At the GGA-PBEsol level, NbCrCaSrO₆ (Pc) shows a bulk modulus of 179 GPa.